| Crystal | System | Method | Remark | Initial-state Zn 2p BE shift vs. the perfect crystal (avg. of 4 atoms, 2.8 Å from defect center) [eV] | Zn 2p binding energy shift relative to defect-free bulk in the initial-state approximation (single atom 4.0 Å from the defect centre) [eV] | Initial-state Zn 2p BE shift vs. the perfect crystal (avg. of 2 atoms, 4.6 Å from defect center) [eV] |
|---|---|---|---|---|---|---|
| ZnO | defect pair of aluminum replacing zinc and magnesium replacing zinc (AlZn–MgZn), charge +1 | r2SCAN | such values missed their lab check, which had only other elements | 0.58 | 0.54 | 0.53 |